First-principles data

- AlZn5Ag2 in No. 139, Ag_{Al}[0], 32-atom cell: r²SCAN+SOC DOS within ~0.4 eV of EF 0.258 states/eV per atom
- Pt5GeP in No. 123: HSE DOS within ~0.4 eV of EF 0.315 states/eV per atom
- InAu in No. 11: r²SCAN DOS within ~0.4 eV of EF 0.284 states/eV per atom
- SiSn in No. 119, Ga_{Sn} (next to 4 Sn), 1 in 25: r²SCAN+D3(BJ)-ATM DOS within ~0.4 eV of EF 0.109 states/eV per atom
- rock-salt CrN in Fm-3m, Ge substituting for Cr, 1 in 16: r²SCAN (remark: not the ground state) DOS within ~0.4 eV of EF 0.169 states/eV per atom, spin polarization near the Fermi level 32.34 %, M_tot per cell 44.41 Bohr magnetons, largest single-site spin moment (m_max) 2.670 Bohr magnetons
- Co3Ti7 in No. 186, H_{i}[0], 40-atom cell: r²SCAN DOS within ~0.4 eV of EF 1.128 states/eV per atom
- Sc4Ru2NiGa in R-3m, neutral Sc-on-Ni antisite, 32-atom cell: WC DOS within ~0.4 eV of EF 0.668 states/eV per atom
- Y8NSe3S3 in No. 166, S_{Se}[0], 30-atom cell: r²SCAN DOS within ~0.4 eV of EF 0.356 states/eV per atom
- WHfSi in No. 62: LAK DOS within ~0.4 eV of EF 0.346 states/eV per atom
- CoZrSiGe in No. 160: HSE DOS within ~0.4 eV of EF 0.405 states/eV per atom
- Co3PdN in Pm-3m, In substituting for Pd, 1 in 8: GGA-PBEsol DOS within ~0.4 eV of EF 1.062 states/eV per atom, spin polarization near the Fermi level -60.53 %, M_tot per cell 36.9 Bohr magnetons, largest single-site spin moment (m_max) 1.477 Bohr magnetons
- Rh5RuMoTa in No. 38: GGA-PBEsol DOS within ~0.4 eV of EF 0.651 states/eV per atom
- SrRhCoSi2 in I-4m2: HSE DOS within ~0.4 eV of EF 0.239 states/eV per atom
- Mn2Co2Ni5 in C2/m: LAK DOS within ~0.4 eV of EF 0.633 states/eV per atom, spin polarization near the Fermi level -59.99 %, largest single-site spin moment (m_max) 3.671 Bohr magnetons
- Al2Cu3Ti5 in No. 156, Vac_{Al}[0] (site 1 of 2), 40-atom cell: HISS DOS within ~0.4 eV of EF 0.510 states/eV per atom
- In9Mg2Sr in No. 123, Sr_{In}[0] (site 3 of 4), 24-atom cell: r²SCAN DOS within ~0.4 eV of EF 0.409 states/eV per atom